DFT results

Calculations on MgSc₃Fe₂(110) (P4/mmm, No. 123) (11.0 Å film) with r2SCAN yield a work function of 3.59 eV.

With SOGGA, we obtain for boron at the silicon position (B_Si) in Li₂CdSiO₄ (Pmn2₁, No. 31) (1 in 4) a substitution energy of 4.00 eV.

With optB86b-vdW, we obtain for an isolated sheet of HfZrNbS₆ (P312, No. 149) (2 layers) a density of states within about 0.2 eV of the Fermi level of 0.502 states/eV per atom.

Calculations on LaPSe (Pnma) with r2SCAN yield a density of 5.490 g/cm³, a mean distance to the nearest neighbour of 2.736 Å, a lattice constant a of 5.889 Å, a lattice constant b of 5.766 Å, a lattice constant c of 17.73 Å and a mean distance from Se to its 5 nearest neighbours of 3.053 Å.

With r²SCAN+rVV10, we obtain for neutral antisite manganese on the magnesium sublattice (Mn_Mg) (next to 10 Mg and 2 Mn) in Mg₁₄MnBi (P6̄m2, No. 187) (32-atom cell) (remark: doubtful) a net spin moment of the cell of 11.48 μB.

With r2SCAN, we obtain for Rb₂Sb₂Al₂O₇(101̄0) (P3̄m1, No. 164) (14.8 Å film) a mean distance to the nearest neighbour of 1.963 Å, a distance between the film's outermost nuclei of 13.59 Å and a shortest distance between two atoms of 1.685 Å.

With SevenNet-0 (machine-learned potential), we obtain for a neutral vacancy on the zinc sublattice (V_Zn) (next to 2 Ni and 8 Zn) in HfNiZn₁₁ (P1̄, No. 2) (26-atom cell, from the pure elements) a defect formation energy of 0.42 eV.

With r2SCAN, we obtain for MgScPt(001) (Pnma, No. 62) (12.4 Å film) a density of states within about 0.2 eV of the Fermi level of 0.598 states/eV per atom.